First-principles data

PET-MAD-S 1.6 (machine-learned potential) predicts that a Ge substitutional on Al (site 2 of 2) in D022 NbAl3 (sublattice concentration 1/27) has a substitution energy of 0.42 eV. SevenNet-l3i5 (machine-learned potential) predicts that a H substitutional on O in hexagonal GeO2 (sublattice concentration 1/18) has a substitution energy of 3.66 eV.